Computed values

r2SCAN meta-GGA run on RePd5 (Cmmm), (001) plane strained biaxially by -1.2% finished: d_max from Pd to its first coordination shell = 2.848 Å, ε⊥ (normal to the (001) plane) = 1.351 %